Simulation summary

## amorphous In-Ga-Zn oxide (In:Ga:Zn = 1:1:4), O atom (bonded to 1 In and 3 Zn; 3.93 Å from the defect) at interstitial H (charge -1; as H on metal; nearest metals Zn at 1.6 Å, Zn at 2.0 Å, Zn at 2.5 Å, Zn at 2.7 Å and Zn at 3.1 Å)
HSE06 on r²SCAN geometries results
remark: such values missed their lab check; a learned potential made the glass; usually not the lowest form at this charge
oxygen-17 quadrupolar coupling C_Q: 2.29 MHz

## amorphous InGaZnO4 with 6.9 OH groups/nm², O atom (bonded to C, and to Ga of the surface; accepting an H bond from O) of intact adsorbed hexafluoroacetylacetone (enol), adsorption density 0.86 nm⁻²
HSE06 ΔSCF on r²SCAN+rVV10 geometries results
remark: its lab check passed, but had no case like this; one small patch, and a learned potential made the glass; the surface is metastable, as it has a lower form; at best metastable, as a reacted form is lower; a bond of the surface opens
binding energy Eb of the oxygen 1s level with respect to the vacuum level of the surface without adsorbates (calibrated to one measured line): 536.91 eV
oxygen 1s core-electron binding energy shift (ΔCEBE) from the same level in the substrate: 2.37 eV

## a 2-atom Mn cluster on bare Ge(100), with buckled dimers (p(2×2)), lowest form found, including any reaction with the surface
HSE06+D3(BJ)//r²SCAN+rVV10 results
remark: the same calculation in r2SCAN+rVV10 missed its lab check; an atom lies within the surface; it reacts with the surface, and a lower structure may well be missing; its magnetic state differs between methods
cluster binding energy per atom vs. separated adatoms on the surface (positive = bound): -0.06 eV

## threefold-coordinated Ge atom with one dangling bond and three O neighbours, near the interface between GeO2 and Ge(001), 3.7 Å into the amorphous GeO2 from interface 2, total charge 0, reaction: Ge-H + H2O → Ge-OH + H2
r²SCAN+rVV10 + transition-state theory with a kT/h prefactor results
remark: one path at one site in one model; not checked against measurements
log₁₀ of the forward reaction rate (s⁻¹) including zero-point energy at 125 °C: -12.5
log₁₀ of the forward reaction rate (s⁻¹) including zero-point energy at 400 °C: -1.9

## cubic cadmium sulphide in #216, Sb_Cd defect
DD-RSH-CAM + a hydrogenic model with r²SCAN's band mass results
(+1/0) CTL above the VBM: 2.65 eV
(+1/0) CTL below the CBM: 0.03 eV

## gas-phase reaction Al(CH3)3 + cyclo[OSiH2OSiH2OSiH2] → Al(OSiH2OSiH2OSiH2CH3)(CH3)2, second reactant: a molecular model of a siloxane ring of three Si; surface modeled: silica
r²SCAN-D4//ωB97X-D3(BJ) results
remark: not checked against measurements
ΔH‡ (298 K, singlet path, vs. separated reactants): 15.2 kJ/mol

## Mo(110), with half a layer of O in threefold hollows (2×1), surface O atom (bonded to 3 Mo, and to Hf of the adsorbate; 0.2 Å above the adsorbate-free surface's top heavy atom; one of 2 alike) beside reacted HfCp(NMe2)3 (split into C9H17HfN2 (on Mo and O) and C2H6N (on Mo)), coverage 0.89 per nm²
r²SCAN on r²SCAN+rVV10 geometries results
remark: other products may be lower
initial-state Bader charge of O (no core hole): -1.20 e
final-state Bader charge of O, including the core-hole charge: -0.80 e
max–min spread in initial-state O 1s chemical shifts among like atoms: 0.09 eV

## rock-salt lutetium monosulfide
RPBE results
remark: not checked against measurements
(ħω_p)²: 48.5 eV²

## amorphous InGaZnO_x (In/Ga/Zn molar ratio 4/1/1), In atom (bonded to 6 O; 3.04 Å from the defect) at interstitial H (charge -1; as H on metal; nearest metals Zn at 1.6 Å, In at 1.8 Å, In at 3.0 Å, Ga at 3.2 Å and In at 3.2 Å)
HSE06 on r²SCAN geometries results
remark: such values missed their lab check, which had only other elements; a learned potential made the glass; usually not the lowest form at this charge
C_Q (e²qQ/h) of ¹¹⁵In: 112 MHz

## SiH3(NiPr2) adsorbate on a hydroxylated Y2O3(111) surface (bixbyite structure) with a bridging OH coverage of 3.1 per nm², not dissociated, surface concentration 0.52E14 cm-2
r²SCAN+rVV10 results
sum of the net atomic Bader charges over the adsorbate: 0.01 e
vacuum level shift ΔE_vac due to adsorption: 0.34 eV

## restructured pre-fluorinated m-ZrO2(-111) carrying F, after O-to-F exchange of 0.8 O nm⁻² at 2 F per O removed, simulation cell with a 1.33 nm² cross-section parallel to the surface
r²SCAN+rVV10 results
remark: a rebuilt layer, which a real surface needn't reach
E_vac(modified) − E_vac(unmodified), each relative to the potential deep in the slab: 0.09 eV

## a single Ag adatom on α-cristobalite SiO2(101) with 4.9 F per nm², unreacted with the surface
HSE06+D3(BJ)//r²SCAN+rVV10 results
remark: the same calculation in r2SCAN+rVV10 missed its lab check
atomic binding energy to the surface, referenced to the atom in vacuum (positive if bound): 0.25 eV